Computed values

MgMnS2 [Pmn21] by HSE06, on the structure from r²SCAN+rVV10, of the electrons alone, at long wavelengths => optical anisotropy Δn 0.024, refractive index n 2.053